Computed values

[HISS + one-dimensional multiphonon theory with HSE06 coupling] monoclinic HfO2 [P21/c, No. 14], vacant O site next to Y incorporated on the Hf sublattice, 3-coordinate O site, mean O–Hf bond length 2.08 Å, spin-only moments 0 μB (charge -1) and 1 μB (charge -2) (remark: the pair isn't bound at some charges; such values missed their lab check badly, and real capture can be far faster): direct multiphonon capture cross-section at 300 K (electron capture at charge -1) = 3e-18 cm²
[r2SCAN+rVV10] one Ta atom adsorbed on a freestanding 1H-MoS2 monolayer bearing one upper-surface V_S, at 4% biaxial tension, adsorption geometry, approach from the underside: Bader charge of Ta = 1.38 e, Hirshfeld moment of Ta = 0.03 μB, net spin moment = 1 μB, shortest Ta-S distance = 2.26 Å, shortest Ta-Mo distance = 2.59 Å
[CCSD(T)//ωB97X-D3(BJ)] the gas-phase dissociative ionization e⁻ + Pt(C2H4)(CO)2 → Pt(CO)2 + C2H4⁺ + 2 e⁻ (remark: not checked against measurements): thermochemical threshold energy at 0 K = 11.48 eV
[r2SCAN-D4/SMD//B3LYP-D4] the aqueous cleavage of the Y-O bond of YF2(H2O)-OY(OH)2(H2O) (a cluster model of Y2O3) by H2O2 (keeping its O-O bond), 3 further explicit waters, etchant at 1 mol/L, a path on which the metal first binds the new group (remark: this method missed its lab check; includes the metal's uptake of water; the metal may hold too few waters; forms with a further bridge, which can be much lower, were left out): Gibbs energy of the product complex relative to the separated reactants (25 °C) = -88.4 kJ/mol
[LAK with a full core hole on r2SCAN geometries] amorphous oxide of In and Ga in the atomic ratio 1:2, O atom (of a hydroxyl; neighbours Ga at 1.97 Å (which has 5 O), Ga at 1.99 Å (6 O); H at 0.970 Å; 0.97 Å from the defect) at interstitial H (charge +1; as a hydroxyl; nearest metals Ga at 2.5 Å, Ga at 2.5 Å, Ga at 2.7 Å, Ga at 3.3 Å and Ga at 3.5 Å), 1 eV line broadening, absolute energy scale set by the measured peak of ZnO (remark: not checked against measurements; a learned potential made the glass): peak cross-section of the O K-edge absorption (1st of 2 peaks) = 1.74 Mb, peak cross-section of the O K-edge absorption (2nd of 2 peaks) = 0.86 Mb
[hybrid DFT (HSE06)] interstitial H in amorphous In-La-O with an In/La atomic ratio of 5/1, mean over 5 sites with 3 In around the hydroxyl's O, Fermi level at the conduction band minimum, against ½H2 (remark: a learned potential made the glass; not checked against measurements): formation energy (charge +1) = -0.83 eV
[r2SCAN+rVV10 on rev-vdW-DF2 geometries] bare Ag(111), ordered monolayer of the thiol C11H25NS (R-SH → RS* + ½ H2, R = 11-aminoundecyl) (remark: this kind of calculation missed its lab check; without the metal adatoms that real thiolates bind): packing density with the lowest energy per molecule (out of 3.97, 4.63 and 5.56) = 3.97 molecules/nm²
[PBEsol on HSE06 geometries] AlN, Au incorporated on the Al sublattice, charge +2, spin 1, about C3v symmetry, nucleus: Al with 4 N at 1.86 to 1.92 Å, 1.92 Å from the atom with the most spin, mean of 3 alike (remark: the sign means little, as η is near 1): quadrupole coupling eQVzz/h of ²⁷Al = 6.60 MHz
[r2SCAN+rVV10] otherwise Cl-covered Si(001)-2×1, reaction Si2Cl6(g) → Si2Cl5* + Cl* (dissociative adsorption) at the two atoms of one dimer (bare Si and bare Si), 2.36 nm² cell: Si-Si distance at the transition state (a bond that the reaction forms) = 3.19 Å, Cl-Si distance at the transition state (a bond that the reaction forms) = 2.22 Å, Si-Cl distance at the transition state (a bond that the reaction breaks) = 2.33 Å
[rev-vdW-DF2] Q³ α-cristobalite SiO2(101) surface (4.9 SiOH nm⁻²), band of the O-H stretch of weakly hydrogen-bonded OH bonded to Si (the higher in wavenumber of 2 such; 2 modes per cell) at the reacting site before the step O-SiMe3* + ZrCl4 → O-ZrCl3* + SiMe3Cl (earlier: SiMe3(NMe2) binds at O-H and loses NMe2 as HNMe2), cell area 1.6 nm² (remark: such values missed their lab check in r2SCAN+rVV10): harmonic wavenumber (intensity-weighted mean) = 3608 cm-1
[r2SCAN+rVV10] bilayer of GaSe-type GaInTe2 (Te-Ga-In-Te from the bottom) on GaSe-type GaInTe2 (Te-In-Ga-Te from the bottom) in AbbA BaaB stacking, atomic planes listed from the bottom, A/B/C for anions and a/b/c for cations (remark: not checked against measurements): interlayer spacing between the facing atomic planes = 3.517 Å, interlayer shear mode of rigid layers = 11.4 cm-1, interlayer breathing mode of rigid layers = 20.8 cm-1
[r2SCAN on r2SCAN+rVV10 geometries] pristine (0001) facet of β-phase Si3N4, reacted C2H6 (split into C2H5 (on Si) and H (on N)), adsorbed at an areal density of 0.67/nm² (remark: the surface is metastable, as it has a lower form; other products may be lower): shift of the vacuum level by the adsorbate (relative to the adsorbate-free surface) = -0.25 eV